First-principles data

Q: What does PBEsol give for C diffusion along the coincidence interface of Ir(111) with TiN(001) (near-coincidence 16:11 cell, rotated through 4.3°, TiN layer under 3.6% and 0.3% in-plane strain) (remark: the same calculation in r2SCAN missed its lab check; an idealized interface)?
A: The E_segr vs the solute in its ground-state site in bulk Ir (<0 = bound) is -2.59 eV.

Task: estimate the r2SCAN with HSE06 band edges result for As substituting for O in inverse spinel Zn2SnO4 (space group P4122, no. 91) (site 8d, CN = 3 Zn + 1 Sn, d_avg = 2.04 Å, growth limit giving the lowest formation energy, Δμ(As) = 0 eV and Δμ(O) = -2.62 eV vs. the pure elements) (remark: a lower state may be missing; an unsure finite-size correction; not checked against measurements).
Answer: defect formation energy ΔHD,q (q = +7, EF = EV) -5.83 eV and defect formation energy ΔHD,q (q = +5, EF = EV) -5.96 eV

Task: estimate the HSE06 result for C substituting for O in c-In2O3 (total magnetic moment 1 μB for q = +3 and 0 μB for q = +2) (remark: it has rearranged away from the named sites; a lower state was found; one charge is never the lowest (negative U)).
Answer: (+2/+3) charge transition level above the VBM 1.53 eV and (+2/+3) charge transition level below the CBM 1.08 eV

Task: estimate the PBEsol on HSE06 geometries result for a substitutional S atom in Si (charge +1, spin 1/2, about Td symmetry, nucleus: Si with 3 Si at 2.34 Å and 1 S at 2.44 Å, with the most spin, mean of 4 alike).
Answer: Voronoi atomic spin population ρ 0.093 electrons

Task: estimate the PBEsol on HSE06 geometries result for Cu substituting for Y in bixbyite Y2O3 (charge +1, spin 1/2, on the Y site with 6 O at a mean 2.28 Å, about C1 symmetry, nucleus: Y with 6 O at 2.21 to 2.44 Å, 2.33 Å from the atom with the most spin).
Answer: Voronoi atomic spin population ρ -0.007 electrons

Task: estimate the r2SCAN result for an O atom (neighbours Ga at 1.90 Å (which has 5 O), Zn at 1.91 Å (3 O), Zn at 2.08 Å (5 O), In at 2.63 Å (7 O); 2.97 Å from the defect) at interstitial H (charge -1; as H on metal; nearest metals Zn at 1.6 Å, Zn at 1.8 Å, Ga at 2.5 Å, Zn at 3.1 Å and In at 3.2 Å) in amorphous phase of In-Ga-Zn-O with 1:3:6 cation stoichiometry (remark: not checked against measurements; a learned potential made the glass; usually not the lowest form at this charge; without the cell's charged background, about 0.2 eV higher per unit of positive charge; with the core hole its sign may differ).
Answer: initial-state oxygen 1s core-electron binding energy minus its mean value in the film without defects -0.62 eV and O 1s binding energy shift without final-state effects, relative to the same atom in the absence of the defect -0.24 eV

Task: estimate the RPBE//rev-vdW-DF2 result for adsorbed SiCH3 on CoSi(100) (mixed Co/Si termination, N precoverage 6.8 nm⁻²) (supercell area of 1.17 nm²) (remark: the same calculation in rev-vdW-DF2 missed its lab check on clean surfaces; the surface itself rearranges; the layer rearranges into a lower form than its reference; may include a further rebuilding of the surface).
Answer: formation energy taking CH4(g), SiH4(g) and H2(g) as reference states 0.08 eV and ΔE_ads relative to the clean surface (positive = weaker adsorption) -0.13 eV

Q: What does HSE06 at r2SCAN's lattice give for a Sn–O defect pair (Sn_Ga–O_As) in GaAs (defect charge 0, point group C3v)?
A: The mean O–Ga distance over 3 neighbors of the defect O atom in a 64-site cell with one k-point is 1.997 Å.

Task: estimate the r2SCAN-D4//ωB97X-D3(BJ) result for the gas-phase dissociative ionization e⁻ + MgCl(NEtMe) → MgCl⁺ + NEtMe + 2 e⁻ (remark: not checked against measurements).
Answer: thermodynamic threshold energy at 0 K 10.45 eV

Task: estimate the RPBE at r2SCAN's lattice result for a H–Cl defect pair (H_i–Cl_Se) in ZnSe (charge state 0, C_2v symmetry).
Answer: mean H–Zn distance over 2 neighbors of the defect H atom in a 64-site cell with one k-point 1.699 Å and mean Cl–Zn distance over 2 neighbors of the defect Cl atom in a 64-site cell with one k-point 2.385 Å

Q: What does PBEsol on HSE06 geometries give for an N vacancy with added F (charge +2; 1.3 Å into the GaN from the interface at the Ga face (0001) of GaN; nearest its centre are F at 0.0 Å, Ga at 2.1 Å and Ga at 2.2 Å) in a stack of Al2O3/GaN(0001) (remark: atoms' shifts narrowly missed their lab check; one small model of the interface; the glass has partly ordered)?
A: The defect-induced Ga 2p core-level binding-energy shift without final-state effects, for an individual atom 2.1 Å from the defect centre is 1.36 eV, the defect-induced Ga 2p core-level binding-energy shift without final-state effects, for an individual atom 2.2 Å from the defect centre is 1.35 eV, the defect-induced Ga 2p core-level binding-energy shift without final-state effects, for an individual atom 2.3 Å from the defect centre is 1.38 eV, the defect-induced Ga 2p core-level binding-energy shift without final-state effects, for an individual atom 2.6 Å from the defect centre is 1.39 eV, the defect-induced O 1s core-level binding-energy shift without final-state effects, for an individual atom 2.9 Å from the defect centre is 0.84 eV and the defect-induced O 1s core-level binding-energy shift without final-state effects, for an individual atom 3.0 Å from the defect centre is 0.89 eV.

Task: estimate the harmonic transition-state theory on r2SCAN+rVV10//rev-vdW-DF2 result for the elementary step SiH3CH3* → SiH2CH3* + H* on the Si termination of TaSi2(10-12) at 7.9 nm⁻² Br precoverage (supercell area of 1.53 nm²) (remark: the same calculation in rev-vdW-DF2 missed its lab check on clean surfaces' barriers; the surface itself rearranges; an adsorbed state may be short-lived; the layer has a lower arrangement that the search missed; the layer rearranges into a higher form than its reference, and a lower one may exist; may include a further rebuilding of the surface; only an estimate, as no saddle converged).
Answer: log10 of the forward rate constant in s⁻¹ at 200 °C -1.2, log10 of the forward rate constant in s⁻¹ at 300 °C 1.0 and log10 of the forward rate constant in s⁻¹ at 400 °C 2.5

Q: What does rev-vdW-DF2 give for the band of the C-H stretch of CH3 bonded to N (the highest in wavenumber of 3 such; 3 modes per cell) at the reacting site after the step O-H* + Hf(NMe2)4 → O-Hf(NMe2)3* + HNMe2 on MgO(111) with a bridging OH density of 13.1 nm⁻² (0.9 nm² surface cell) (remark: the product may have lower forms)?
A: The bond length averaged over the stretching bonds is 1.102 Å.

Q: What does ωB97M-V//ωB97X-D3(BJ) give for gaseous Ti(C5Me5)H2 (name: dihydrido(pentamethylcyclopentadienyl)titanium) (remark: not checked against measurements)?
A: The adiabatic ionization energy is 6.58 eV.

Q: What does r2SCAN-D4//ωB97X-D3(BJ) give for the gas-phase dissociative electron attachment e⁻ + SbMe2(NiPr2) → SbMe2 + NiPr2⁻ (remark: not checked against measurements)?
A: The thermodynamic threshold energy at 0 K is 1.26 eV.

Task: estimate the r2SCAN result for S at the Mo(001)/TiN(001) coincidence interface (Mo replaced by a solute atom 1.7 Å from the interface, coverage one solute per 0.79 nm², 8 and 9 surface cells matched, relative rotation 45°, TiN strained -0.7% and -0.7%) (remark: not checked against measurements; an idealized interface, with no sites tried inside the TiN).
Answer: impurity segregation energy with respect to the substitutional position in bulk Mo (negative = attractive) -2.76 eV

Task: estimate the r2SCAN+rVV10 result for the etch step (*Ge)2(*GeBr)GeBr + H2O(g) → (*Ge)2GeBr(OH) + *GeHBr (H2O breaking the Ge-Ge dimer bond) on germanium (100) surface in the 2×1 reconstruction with one bromine atom at each end of every dimer (cell area 1.28 nm²) (remark: not checked against measurements).
Answer: reactant adsorption energy (negative if bound) -0.51 eV, reaction energy from separated reactants to product 1.02 eV and energy of reaction from isolated reactants to product at the most favorable site sampled 0.74 eV

Task: estimate the rev-vdW-DF2 on r2SCAN+rVV10 geometries result for one Ne atom in amorphous Al3O3N (at one cell's lowest site, centred 2.51 Å from the nearest atom of the undisturbed glass, closest contact Ne to O 2.61 Å) (remark: not checked against measurements; a learned potential made the glass).
Answer: ΔE_sol (free gas → dissolved state, negative if exothermic) 0.29 eV

Q: What does r2SCAN give for C on Si's site next to O on C's site in 3C-SiC (space group F-43m) (3C polytype, charge +2, C3v symmetry, atom: the defect's O, with 3 Si as neighbours)?
A: The largest wavenumber from the one-atom partial Hessian (rest of the lattice frozen) is 502 cm-1, the Einstein wavenumber along the intermediate principal axis (all other atoms fixed) is 498 cm-1 and the single-atom vibrational frequency in the softest direction with all other atoms frozen is 425 cm-1.

Q: What does LAK on r2SCAN geometries give for an O atom (bonded to 1 In, 1 Ga and 2 Zn; 3.59 Å from the defect) at an O vacancy (charge 0; the missing O was bonded to 1 In and 2 Ga; nearest metals Ga at 1.1 Å, Ga at 1.7 Å, In at 2.6 Å, In at 3.0 Å and Zn at 3.3 Å) in amorphous phase of In-Ga-Zn-O with 2:1:1 cation stoichiometry (remark: such values missed their lab check; a learned potential made the glass)?
A: The ¹⁷O quadrupolar coupling constant C_Q is 3.50 MHz.

Q: What does PBEsol give for diffusion of the N vacancy along the Σ9 (221)[1-10] symmetric tilt grain boundary in rock-salt TiN (remark: not checked against measurements)?
A: The Em along [1-10] is 1.22 eV, the Em along [11-4] is 2.52 eV, the lowest-direction migration energy relative to bulk is -2.49 eV and the migration barrier in the easiest direction minus the bulk's, plus the segregation energy is -2.75 eV.

Task: estimate the binary-encounter-Bethe (BEB) theory on G0W0 levels//ωB97X-D3(BJ) result for gaseous Ru(N2) (name: (dinitrogen)ruthenium) (remark: not checked against measurements).
Answer: kiz (Maxwellian, Te = 2 eV) 1.7e-15 m³/s, kiz (Maxwellian, Te = 3 eV) 7.9e-15 m³/s, kiz (Maxwellian, Te = 5 eV) 3.2e-14 m³/s and kiz (Maxwellian, Te = 10 eV) 1.1e-13 m³/s

Q: What does ωB97M-V/SMD//B3LYP-D4 give for aqueous H2O2 with HCl oxidizing the Ge-Ge bond of the germanium model cluster GeH2(OH)-GeH3 (nonconcerted oxidation, 3 additional explicit H₂O, 1 M preformed etchant complex) (remark: this method missed its lab check; probably too high, as this functional overestimates saddles with a long O-O bond; ωB97M-V's barriers for Ge and SiGe are far above those from measured etch rates)?
A: The electronic part (gas phase) of the Gibbs activation barrier at 25 °C is 112.4 kJ/mol, the implicit solvation contribution to the free energy barrier at 25 °C is -1.0 kJ/mol, the contribution of the zero-point energy change to the free energy of activation at 25 °C is -3.8 kJ/mol, the thermal enthalpy term in the activation free energy at 25 °C is -4.1 kJ/mol and the −TΔS contribution to ΔG‡ at 25 °C is 9.8 kJ/mol.

Task: estimate the r2SCAN result for P substituting for N in AlN (total magnetization (μB): 0 for q = +2, 1 for q = +1, metastable minimum for q = +2) (remark: one charge would lose its carrier to a band; from an extrapolated curve; such values missed their lab check).
Answer: relaxation energy in charge state +2, from the equilibrium geometry of charge state +1 0.61 eV

Q: What does PBE0-D3(BJ) on r2SCAN+rVV10 geometries give for the reaction Si-O + NH3 → Si-NH2 + H-O of one molecule with one Si-O bond in vitreous ZrSiO4 (one representative site, d(Si–O) = 1.64 Å, ∠Si–O–Si = 120°, attacked Si bound to 4 O, leaving O to 2 Si) (remark: the same calculation in r2SCAN+rVV10 missed its lab check on reaction energies; a learned potential made the glass; other bonds change too; the search is unsure in glasses with a metal)?
A: The energy of the product minus that of the free molecule plus the empty glass is 0.83 eV.

Task: estimate the LC-ωPBE-D3(BJ)/SMD//B3LYP-D4 result for Ti–O bond cleavage in Ti(OH)3-OTi(OH)3 (TiO2 cluster model) by two HF molecules in aqueous solution (via initial addition of the incoming ligand to the metal, 1 M etchant as a preformed complex, 3 added explicit waters) (remark: this method missed its lab check; the metal has fewer neighbors than in many solids, so may react far more easily than its film; the metal may hold too few waters; ωB97M-V's barriers on metals are below measured ones; forms with a further bridge, which can be much lower, were left out).
Answer: effective activation Gibbs energy at 25 °C (maximum rise above the lowest preceding minimum, reactants included) 37.5 kJ/mol and log10 of the Eyring rate constant per bond (s⁻¹) at 25 °C and 1 M preassociated etchant 6.2

Task: estimate the rev-vdW-DF2 result for H2O2* dissociation to 2 OH* on Rh(111) pre-covered with 6.0 Cl atoms/nm² (supercell area of 1.01 nm²) (remark: this method missed its lab check on clean surfaces' barriers; the saddle has no imaginary mode on a rigid slab; any barrier to entering the layer is left out; the saddle is mainly another motion than the bond's breaking).
Answer: transition-state energy relative to the gas-phase reactant -0.56 eV

Q: What does LAK on r2SCAN geometries give for a Zn atom (bonded to 5 O; to 4 O without the defect; 3.59 Å from the defect) at interstitial H (charge -1; as H on metal; nearest metals Zn at 1.6 Å, Zn at 1.7 Å, Zn at 2.8 Å, Zn at 3.1 Å and Zn at 3.2 Å) in amorphous In-Zn oxide (In:Zn = 1:3) (remark: such values missed their lab check; a learned potential made the glass; usually not the lowest form at this charge; includes a lasting rearrangement of the glass)?
A: The electric quadrupole interaction constant C_Q(⁶⁷Zn) is -25.8 MHz.

Q: What does RPBE//rev-vdW-DF2 give for cyclo[CH2CHCHCHCHCH] adsorbed on Ru(0001) precovered with 3.9 CO per nm² (1.02 nm² cell) (remark: the same calculation in rev-vdW-DF2 missed its lab check on clean surfaces)?
A: The formation energy referenced to gas-phase CH4 and H2 is 6.77 eV and the ΔE_ads relative to the clean surface (positive = weaker adsorption) is 0.40 eV.

Q: What does HSE06 give for polar orthorhombic (Pca21) ZrO2 with Si on 3.12% of the cation sites and Ti on 3.12% of the cation sites (stress-free, one quasi-random Zr30SiTiO64 cell) (remark: not checked against measurements; the polar phase is strongly distorted)?
A: The theoretical electronic band gap (counting any defect levels) is 5.00 eV.

Q: What does optB88-vdW//rev-vdW-DF2 give for the reaction AlH3(N(CH3)3)* → AlH3* + N(CH3)3* on Al-terminated θ-CuAl2(001) precovered with 2.2 hfac per nm² (1.83 nm² cell, hfac: hexafluoroacetylacetonate) (remark: the same calculation in rev-vdW-DF2 missed its lab check on clean surfaces' barriers; the surface itself rearranges; the layer rearranges into a lower form than its reference; the layer has a lower arrangement that the search missed; counts from the reactant's rearranged layer; the search may have missed a lower arrangement of the layer; no saddle, and the path may rise further)?
A: The proposed-path barrier height above the adsorbed initial state is 1.00 eV.

Task: estimate the PBE0-D3(BJ)/SMD//B3LYP-D4 result for the aqueous cleavage of the Si-O bond of Si(OH)F2-OH by HO2⁻ (keeping its O-O bond) (3 additional explicit H₂O, etchant at 1 mol L⁻¹, associative reaction path) (remark: this method missed its lab check).
Answer: G(reactant complex) − G(separated reactants) at 25 °C -38.5 kJ/mol, free energy of the Si–O bond-forming transition state TS1 relative to the isolated reactants at 25 °C 8.0 kJ/mol, Gibbs free energy of the intermediate (adduct) relative to the separated reactants at 25 °C -32.7 kJ/mol, Gibbs free energy of TS2 (Si–O bond cleavage with H transfer) relative to the separated reactants at 25 °C 38.0 kJ/mol and G_rel of the product complex (25 °C, reference: infinitely separated reactants) -12.6 kJ/mol